Calculated properties

| crystal | symmetry | system | functional | remark | result |
|---|---|---|---|---|---|
| adsorbed MoO2Cl2 + adsorbed H → adsorbed MoO2Cl + adsorbed HCl on Si-terminated tetragonal MoSi2(112) | - | - | harmonic transition-state theory on r2SCAN+rVV10//rev-vdW-DF2 | the same calculation in rev-vdW-DF2 missed its lab check on barriers; the surface itself rearranges; a lower path, on which other bonds change too, may exist; only an estimate, as no saddle converged | log10 of the backward rate constant in s⁻¹ (300 °C, per site at unit coverages) -0.8 |
| β-Si3N4 | - | arsenic replacing nitrogen, N site in a shell of 3 Si, mean radius 1.73 Å, charge states +1 and 0 with net moments of 1 μB and 0 μB respectively, the 0 state being metastable | r2SCAN meta-GGA | one charge is never the lowest (negative U); this method missed its lab check | transition level above valence band (+1/0) 1.78 eV; transition level below conduction band (+1/0) 3.21 eV |
| gaseous FeF2(CO)3 | - | name: tricarbonyldifluoroiron | B2GP-PLYP-D3(BJ)//ωB97X-D3(BJ) | not checked against measurements; a ground state's spin is unsure | adiabatic ionization energy 8.76 eV |
| ZnO (P63mc) with F on 2.78% of the O sites (1.2×10²¹ cm⁻³) | - | periodic array of neutral dopants, at the undoped r2SCAN lattice, no spin-orbit coupling | r2SCAN meta-GGA | the same calculation in HSE06 missed its lab check | rise of the absorption edge (undoped host with as many electrons in rigid bands) 1.353 eV; optical effective mass (undoped host with as many electrons in rigid bands) 0.470 m_e; unscreened plasma energy (undoped host with as many electrons in rigid bands) 1.86 eV |
| loss of H⁺ from [Y(HO2)(H2O)6]²⁺ to form [Y(HO2)(OH)(H2O)5]⁺ in aqueous solution | - | ligand, in any protonation state: peroxide | PBE0-D3(BJ)/SMD//B3LYP-D4 with 12 explicit outer waters | the same calculation in ωB97M-V/SMD missed its lab check; the method's mean absolute error on like measurements is 2.2 log units | pKa at 25 °C 3.6 |
| the first transition state in the aqueous cleavage of the Sn-O bond of Sn(OH)3-OSn(OH)3 (a cluster model of SnO2) by acetic acid | - | 3 further explicit waters, etchant at 1 mol/L, a path on which the metal first binds the new group; at this point: Sn-O forms | ωB97M-V/SMD//B3LYP-D4 | - | Sn-O Wiberg bond order (bond to the leaving group) 0.42; intrinsic atomic orbital charge on the central Sn 1.98 e; intrinsic atomic orbital charge on the leaving O -0.85 e; Sn-O Wiberg bond order (forming bond) 0.08 |
| polar orthorhombic (Pca21) ZrO2 with Be on 3.12% of the cation sites and compensating vacancies on 1.56% of the O sites | - | zero stress, one Zr31BeO63 SQS supercell, coherent switching, oxygen moving across the cation planes, Pbcm pathway | r2SCAN meta-GGA | the same calculation in r2SCAN+rVV10 missed its lab check; real films switch at far lower fields | intrinsic coercive field from the path's steepest slope (forward) 22.9 MV/cm; intrinsic coercive field from the path's steepest slope (backward) 13.8 MV/cm |
| Ru solute at the Σ5 (210)[001] STGB in bcc Mo | - | dopant on Mo site, 1.13 dopant atoms/nm² | r2SCAN + Landauer transport | this method missed its lab check on pure metals' clean boundaries; may not be converged | specific resistance added to the clean boundary's -0.007 fΩ m²; specific resistance 0.939 fΩ m²; mean electron reflection probability 53.2 %; Landauer conductance per area 0.5669 ×10¹⁵ S/m² |
| O2 on Ru(0001) | - | - | r2SCAN+rVV10//rev-vdW-DF2 | the same calculation in rev-vdW-DF2 missed its lab check on binding energies; some starts fell apart, so it may be short-lived | harmonic free energy of adsorption at 10 Pa (200 °C) 0.34 eV; harmonic free energy of adsorption at 10 Pa (300 °C) 0.57 eV; harmonic free energy of adsorption at 10 Pa (400 °C) 0.80 eV |
| reactant complex of the gas-phase protolysis MoH2Cp2 + CH3OH → MoH2(CH3O)Cp + CpH | - | 2S+1 = 1 | ωB97M-V//ωB97X-D3(BJ) | not checked against measurements | enthalpy at 298 K relative to the separated reactants -29.3 kJ/mol |
| am-InGaZnO4 | - | O atom (neighbours Ga at 1.80 Å (which has 4 O), Zn at 1.91 Å (4 O), In at 2.18 Å (5 O)), no defects, quench #1, broadening = 1 eV, energy calibrated to expt. ZnO peak | r2SCAN with a full core hole | such values missed their lab check; a learned potential made the glass | onset of the O K-edge absorption (where the cross-section reaches 0.25 Mb) 531.99 eV; centroid of the O K-edge absorption (over 528 to 548 eV) 538.65 eV; peak energy of the O K-edge absorption (1st of 3 peaks) 535.2 eV; peak energy of the O K-edge absorption (2nd of 3 peaks) 537.2 eV; peak energy of the O K-edge absorption (3rd of 3 peaks) 545.9 eV |
| germanium in place of an ruthenium atom in amorphous Ru50Ta50 | - | sample mean, one value per site | r2SCAN meta-GGA | not checked against measurements; a learned potential made the glass; only 1 site gave a value; sites were chosen for an easy hop of the host's atom | binding energy to a neighbouring Ru vacancy (positive if they attract) 0.22 eV; barrier to hop into a neighbouring Ru vacancy 1.06 eV |
| gas-phase reaction ZrCpCl3 → ZrCpCl2 + Cl | - | - | rev-vdW-DF2//PBE0-D3(BJ) | not checked against measurements | reaction enthalpy at 298 K 465.4 kJ/mol |
| freestanding (111)-oriented monoclinic Hf0.5Zr0.5O2 (P21/c) thin film with a thickness of 5 cation layers | - | Hf and Zr on alternating planes, each surface covered with 4 HF per 49 Å² cell | r2SCAN+rVV10 | not checked against measurements; sensitive to the arrangement of H | magnitude of the difference between its faces' vacuum levels 0.05 eV; change in ionisation energy from the bare film (from the bulk band edge, mean of both faces) 0.26 eV |
| gas-phase ion-pair formation e⁻ + c-C5H10 → C5H9⁺ (SMILES [CH]1CCCC1) + H⁻ + e⁻ | - | parent molecule: cyclopentane | ωB97M-V//ωB97X-D3(BJ) | not checked against measurements | thermochemical threshold energy at 0 K 10.30 eV |
| elementary step AlClI3* + * → AlI3* + Cl* on θ-CuAl2(001) with Al termination | - | - | RPBE//rev-vdW-DF2 | this method puts whole depositions too far uphill; an adsorbate has partly split | reaction energy (each species adsorbed separately) -0.39 eV |
| partially Br-substituted Si(111):H (one H per top Si atom, 2.6 H nm⁻² exchanged for Br) | - | reaction H(surface) + 1/2 Br2(g) → Br(surface) + 1/2 H2(g), surface area of 1.15 nm² per cell | HSE06//r2SCAN+rVV10 | r2SCAN+rVV10 missed its lab check on metals | mean reaction energy (from zero up to this coverage) -1.27 eV |
| a free-standing (110) film of 8 cation layers cut from polar orthorhombic (Pca21) ZrO2 | - | polar axis c, with 1 H2O taken up on each face per 37 Å² cell | r2SCAN+rVV10 | not checked against measurements; sensitive to the arrangement of H; the k-mesh can miss a band edge | ionisation energy (mean of both faces) 6.30 eV; electron affinity (mean of both faces) 1.94 eV; calculated band gap (counting any surface states) 4.4 eV |
| decomposition of adsorbed CH3OH to adsorbed CH3 and adsorbed OH on Al/Sc-terminated Al3Sc(111) | - | - | harmonic transition-state theory on optB88-vdW//rev-vdW-DF2 | the same calculation in rev-vdW-DF2 missed its lab check on barriers | log10 of the forward rate constant in s⁻¹ (200 °C) 2.9; log10 of the forward rate constant in s⁻¹ (300 °C) 4.7; log10 of the forward rate constant in s⁻¹ (400 °C) 6.0; log10 of the backward rate constant in s⁻¹ (300 °C, per site at unit coverages) -8.6; log10 of the reaction probability per collision from the gas (300 °C) -3.2 |
| phosphorus at the (001) twist boundary (Σ5) of fcc copper | - | dopant on Cu site, 3.13 dopant atoms/nm² | r2SCAN meta-GGA | the solute changed the boundary's structure | shortest P-Cu distance 2.29 Å; Bader charge of the P solute -0.59 e; expansion normal to the boundary, relative to the clean one -0.01 Å |
| aqueous reaction of HCl with NbO(OH)2-NHNbO(OH)2 (a model cluster for the oxidised surface of niobium nitride) that breaks the Nb–N bond | - | explicit solvation by 3 extra waters, 1 molar etchant in preassociated form, bond from metal to entering group formed first | ωB97M-V/C-PCM//B3LYP-D4 | this method missed its lab check; the change with temperature is unreliable; rough, as its top isn't a saddle; the metal has fewer neighbors than in many solids, so may react far more easily than its film; the metal may hold too few waters; ωB97M-V's barriers on metals are below measured ones; forms with a further bridge, which can be much lower, were left out | log10 of the Eyring rate per bond in s⁻¹ (80 °C, 1 mol/L of preassociated etchant) 8.8 |
| alpha-Al2O3 | No. 167 | molybdenum replacing aluminum, charge state 0, 3 unpaired spins, defect concentration 1e20 cm⁻³ | HSE06 (partly with r2SCAN force constants) + T-matrix and Boltzmann transport | the same calculation in r2SCAN missed its lab check; leaves out scattering by the defect's spin or reorientation | mean phonon-defect scattering rate (2 THz) 0.88 ns⁻¹; mean phonon-defect scattering rate (3 THz) 5.5 ns⁻¹; mean phonon-defect scattering rate (4 THz) 27 ns⁻¹; mean phonon-defect scattering rate (6 THz) 200 ns⁻¹; mean phonon-defect scattering rate (8 THz) 110 ns⁻¹; mean phonon-defect scattering rate (12 THz) 120 ns⁻¹ |
| a shorted capacitor of tetragonal (P4mm) BaTiO3 (001) between Au(001) electrodes | - | 17 cation planes thick, ending in BaO, fcc Au strained to fit the film, abrupt single-domain model | r2SCAN+rVV10 | not checked against measurements | out-of-plane zero-field polarization of the structure in the film's middle 28.2 μC/cm²; electric displacement field in the film's middle 27.5 μC/cm²; out-of-plane strain in the film's middle (relative to the bulk at the same in-plane lattice) -0.6 %; mean out-of-plane polar cation-anion offset in the bulk 0.14 Å |
| the aqueous conversion of [Hf(O2)(OH)4(H2O)]²⁻ (distorted pentagonal bipyramidal, singlet, ligand bound by 2 O) to [Hf(HO2)(OH)5]²⁻ (octahedral, singlet, ligand bound by 1 O, protonated at O) | - | balanced by liquid water; ligand, in any protonation state: peroxide | PBE0-D3(BJ)/SMD//B3LYP-D4 with no outer waters | not checked against measurements | standard Gibbs energy change at 25 °C -1.5 kJ/mol |